Computed values

PdP2S6 in C2 was studied in rVV10, where its bulk modulus B equals 29 GPa.
Within GGA-PBEsol, rhombohedral AgCu2Ti3S8 in #166 is found to have a bulk modulus B of 96 GPa.
Within HSE, Hf2TiPt2NiAl3 in Amm2 is found to have a bulk modulus B of 168 GPa.
cubic SnYBa2O6 in #225 was studied in HSE, where its bulk modulus B equals 132 GPa.